Calculated properties

[r²SCAN+rVV10] α-cristobalite SiO₂(101) slab bearing 4.9 single silanols (≡Si-OH) per square nanometer of surface, band of the antisymmetric C-H stretch of CH3 bonded to Si (6 modes per cell) at the reacting site before the step O-SiMe3* + ZnEt2 → O-ZnEt* + SiMe3Et (earlier: SiMe3(NMe2) binds at O-H and loses NMe2 as HNMe2), in-plane cell area of 1.6 nm² (remark: such values missed their lab check in r2SCAN+rVV10): intensity-weighted centroid of the harmonic frequencies = 3094 cm-1, anharmonicity-corrected wavenumber (Morse model) = 2968 cm-1, harmonic frequency with H replaced by D = 2288 cm-1
[DFT-PBEsol] Ru(0001) with hcp-site O at one-quarter-monolayer coverage in a (2×2) arrangement, band of the Ru-C stretch of CH bonded to two C and Ru (mixed with the antisymmetric Ru-C stretch of C bonded to two C and three Ru; one mode per cell) at the reacting site after the step RuCp2 → C10H9Ru* + H* (RuCp2 dissociates at a C-H bond of a ring), in-plane cell area of 1.0 nm² (remark: such values missed their lab check in r2SCAN+rVV10; the product may have lower forms): harmonic vibrational frequency = 464 cm-1
[rev-vdW-DF2] amorphous InGaZnO₄ surface model (OH coverage = 6.9 nm⁻²), band of the scissor of CH2 bonded to C and N (mixed with the antisymmetric deformation of CH3 bonded to C; 2 modes per cell) at the reacting site before the step O-H* + O-SiH2(NEt2)* → (O)2SiH2* + HNEt2 (earlier: SiH2(NEt2)2 binds at O-H and loses NEt2 as HNEt2), in-plane cell area of 1.2 nm² (remark: such values missed their lab check in r2SCAN+rVV10; one small patch, and a learned potential made the glass): intensity-weighted centroid of the harmonic frequencies = 1451 cm-1
[rev-vdW-DF2] otherwise H-covered Si(001)-2×1, band of the Si-H stretch of SiH bonded to three Si (one mode per cell) at the reacting site after the step Ge2H6(g) → Ge2H5* + H* (at the two atoms of one dimer (bare Si and bare Si)), 2.4 nm² cell (remark: the product may have lower forms): harmonic vibrational frequency = 2078 cm-1
[DFT-PBEsol] uncovered (110) face of molybdenum, band of the symmetric N-C stretch of CH3 bonded to N (one mode per cell) at the reacting site before the step NMe2* → NMe* + CH3* (earlier: NMe2 is adsorbed alone), in-plane cell area of 1.1 nm² (remark: such values missed their lab check in r2SCAN+rVV10): harmonic vibrational frequency = 913 cm-1
[DFT-r2SCAN] zinc-blende ZnS [F-43m], S on Zn's site, charge +2, Cs symmetry, local vibrational mode: the 3rd highest of 3 found about its light atoms, mostly of atoms other than the defect's S, in a phonon gap (remark: its lab check passed, but had no case like this; the structure may be metastable in r2SCAN; the ground state's spin is unsure; the defect has a further local mode, which wasn't calculated): harmonic frequency = 238 cm-1, harmonic frequency calculated in the 64-atom host supercell with one k-point = 236 cm-1, harmonic frequency with ³⁴S substituted for the defect's ³²S = 238 cm-1, harmonic wavenumber (³⁴S in place of ³²S at an S 1.98 Å from the defect's S) = 236 cm-1
[DFT-r2SCAN] α-Al₂O₃, nitrogen–vacancy defect pair (NO–VO), charge 0, C1 symmetry, local vibrational mode: the only one (remark: its lab check passed, but had no case like this): harmonic frequency = 930 cm-1, harmonic LVM frequency (defect nitrogen as ¹⁵N instead of ¹⁴N) = 908 cm-1
[HSE06 at r²SCAN's lattice] HfO₂ [Pca2₁], carbon–silicon defect pair (CO–SiHf), charge +4, at a 4-fold site of O, C1 symmetry, local vibrational mode: the 3rd highest of 5 (remark: its lab check passed, but had no case like this): harmonic frequency = 914 cm-1
[HSE06 at r²SCAN's lattice] wurtzite GaN [P63mc], Ge on Ga's site next to Mg on Ga's site, charge 0, C1 symmetry, local vibrational mode: the 3rd highest of 4, in a phonon gap (remark: its lab check passed, but had no case like this): harmonic frequency = 370 cm-1
[rev-vdW-DF2] NH₂/NH-terminated β-Si₃N₄(0001) (6.0 NH₂ nm⁻², 6.0 NH nm⁻²), band of the antisymmetric N-H stretch of weakly hydrogen-bonded NH2 bonded to Si (one mode per cell) at the reacting site after the step N-H* + N-HfCl3* → (N)2HfCl2* + HCl (earlier: HfCl4 binds at N-H and loses Cl as HCl), in-plane cell area of 1.5 nm² (remark: such values missed their lab check in r2SCAN+rVV10; the product may have lower forms): harmonic vibrational frequency = 3532 cm-1
[RPBE at r²SCAN's lattice] bixbyite In₂O₃, germanium–silicon defect pair (GeIn–SiIn), charge +2, C1 symmetry, local vibrational mode: the 2nd highest of 5 found about its light atoms, mainly a stretch of O-Si (remark: its lab check passed, but had no case like this): harmonic frequency = 753 cm-1
[DFT-r2SCAN] HfSiO₄ [I4₁/amd], boron–vacancy defect pair (BSi–VO), charge 0, Cs symmetry, local vibrational mode: the highest of 2 (remark: its lab check passed, but had no case like this): harmonic frequency = 1223 cm-1, mode wavenumber in the harmonic approximation (defect B as B-10 rather than B-11) = 1265 cm-1, harmonic vibrational frequency with ¹⁸O substituted for ¹⁶O at an O site 1.39 Å from the defect B atom = 1215 cm-1
[DFT-PBEsol] uncovered (0001) face of cobalt, band of the bend of CH bonded to two C and two Co (mixed with the bend of NH bonded to C and two Co; bend of CH bonded to two C; the higher in wavenumber of 2 such; one mode per cell) at the reacting site after the step aniline → NHPh* + H* (aniline dissociates at a bond to H), in-plane cell area of 0.8 nm² (remark: such values missed their lab check in r2SCAN+rVV10; the product may have lower forms): harmonic vibrational frequency = 1210 cm-1